Simulation summary

AuAlSe₂ (Ibam, #72), (010) slab, outermost layer Se, subsurface AuAl; r2SCAN+rVV10; cleavage energy E_cl 23.4 meV Å⁻²; isotropic part of the surface stress tensor (positive for tension) 0.3 N/m
FeI2 (C2/m), (001) surface, ending in I over Fe; r2SCAN+U+rVV10; cleavage energy E_cl 14.5 meV Å⁻²; isotropic part of the surface stress tensor (positive for tension) 0.0 N/m
C₃₂H₂₈CaO₁₄PbS₄ (C2/m, #12), (010) slab, outermost layer 2 O (out of C₂O₂), subsurface S (out of C₂S), 2 H, 2 C (out of C₂S), 2 C, 2 H, 2 C (out of C₂O₂) and 2 C; r2SCAN+rVV10; cleavage energy E_cl 24.9 meV Å⁻²; isotropic part of the surface stress tensor (positive for tension) 0.1 N/m
EuUI₆ (C2/c, #15), (001) slab, outermost layer 3 I, subsurface EuU; r2SCAN+rVV10; cleavage energy E_cl 11.0 meV Å⁻²; isotropic part of the surface stress tensor (positive for tension) 0.0 N/m
ZrS₃ (zirconium trisulfide) (Cmcm, #63), (010) slab, outermost layer 2 S, subsurface Zr; r2SCAN+rVV10; cleavage energy E_cl 18.0 meV Å⁻²; isotropic part of the surface stress tensor (positive for tension) -0.1 N/m
LiBa₂N (P4₂/nmc, #137), (001) slab, outermost layer Li, subsurface Ba; r2SCAN+rVV10; cleavage energy E_cl 52.1 meV Å⁻²; isotropic part of the surface stress tensor (positive for tension) -0.1 N/m
NbSe₃ (niobium triselenide) (P2₁/m, #11), (101̄) slab, outermost layer Se, subsurface 2 Se; r2SCAN+rVV10; cleavage energy E_cl 24.9 meV Å⁻²; isotropic part of the surface stress tensor (positive for tension) 0.1 N/m
CuC₅N₂H₅I (P1̄, #2), (011) slab, outermost layer H, subsurface H and H; r2SCAN+rVV10; cleavage energy E_cl 15.0 meV Å⁻²; isotropic part of the surface stress tensor (positive for tension) 0.1 N/m
PtSe₄ (P2₁/c, #14), (100) slab, outermost layer Se, subsurface Se and Pt; r2SCAN+rVV10; cleavage energy E_cl 25.3 meV Å⁻²; isotropic part of the surface stress tensor (positive for tension) 0.0 N/m
AlGeTe₃ (P3̄1m, #162), (0001) slab, outermost layer 3 Te, subsurface Ge; r2SCAN+rVV10; cleavage energy E_cl 16.9 meV Å⁻²; isotropic part of the surface stress tensor (positive for tension) 0.0 N/m
TaTe5 (Cmcm), (010) surface, ending in 2 Te over Te; r2SCAN+rVV10; cleavage energy E_cl 19.0 meV Å⁻²; isotropic part of the surface stress tensor (positive for tension) -0.1 N/m
IrNb₃S₈ (C2/c, #15), (001) slab, outermost layer S, subsurface 2 S; r2SCAN+rVV10; cleavage energy E_cl 24.3 meV Å⁻²; isotropic part of the surface stress tensor (positive for tension) 0.1 N/m
C20H12Cd3N14S6 (P-1), (11-1) surface, ending in S over S and HS; r2SCAN+rVV10; cleavage energy E_cl 15.2 meV Å⁻²; isotropic part of the surface stress tensor (positive for tension) 0.1 N/m
Te₂SO₇ (Pmn2₁, #31), (010) slab, outermost layer half a layer of O, subsurface S, 2 O, half a layer of O and 2 Te; r2SCAN+rVV10; cleavage energy E_cl 48.4 meV Å⁻²; E_CBM − E_SS (lowest unoccupied surface state) 0.21 eV; isotropic part of the surface stress tensor (positive for tension) 0.0 N/m
BaV₂F₁₂ (C2, #5), (001) slab, outermost layer F, subsurface F and F; r2SCAN+rVV10; cleavage energy E_cl 10.5 meV Å⁻²; isotropic part of the surface stress tensor (positive for tension) -0.1 N/m
In₃Te₄ (R3̄m, #166), (0001) slab, outermost layer Te, subsurface In; r2SCAN+rVV10; cleavage energy E_cl 17.9 meV Å⁻²; isotropic part of the surface stress tensor (positive for tension) 0.2 N/m
ZnC₄N₆ (zinc dicyanamide) (Pnma, #62), (001) slab, outermost layer N (out of C₂N), subsurface 2 C (out of C₂N) and N; r2SCAN+rVV10; cleavage energy E_cl 13.4 meV Å⁻²; isotropic part of the surface stress tensor (positive for tension) -0.1 N/m
SI₂O₆ (iodosyl sulfate) (C2/c, #15), (001) slab, outermost layer O, subsurface 2 O; r2SCAN+rVV10; cleavage energy E_cl 20.3 meV Å⁻²; isotropic part of the surface stress tensor (positive for tension) 0.1 N/m
MgAl2S4 (R-3m), (0001) surface, ending in S over Al; r2SCAN+rVV10; cleavage energy E_cl 15.3 meV Å⁻²; isotropic part of the surface stress tensor (positive for tension) 0.1 N/m
Mn2CrSe6 (C2/m), (20-1) surface, ending in 3 Se over Mn2Cr; r2SCAN+rVV10; cleavage energy E_cl 22.5 meV Å⁻²; isotropic part of the surface stress tensor (positive for tension) 0.5 N/m
PtNb₈S₂₀ (C2/m, #12), (201) slab, outermost layer half a layer of S, subsurface 2 S and S; r2SCAN+rVV10; cleavage energy E_cl 23.2 meV Å⁻²; isotropic part of the surface stress tensor (positive for tension) 0.0 N/m
C₆H₈CdN₁₀O₄ (C2/c, #15), (001) slab, outermost layer H, subsurface H, C, half a layer of N, O, CNH, C, 2 N and H; r2SCAN+rVV10; cleavage energy E_cl 27.4 meV Å⁻²; E_CBM − E_SS (lowest unoccupied surface state) 0.19 eV; isotropic part of the surface stress tensor (positive for tension) 0.1 N/m
Ba(OH)₂·H₂O (Pmc2₁, #26), (010) slab, outermost layer OH, subsurface 2 H; r2SCAN+rVV10; cleavage energy E_cl 45.0 meV Å⁻²; isotropic part of the surface stress tensor (positive for tension) 0.4 N/m
C5H3ClCuNS (P21/c), (100) surface, ending in Cl over H; r2SCAN+rVV10; cleavage energy E_cl 16.4 meV Å⁻²; isotropic part of the surface stress tensor (positive for tension) 0.0 N/m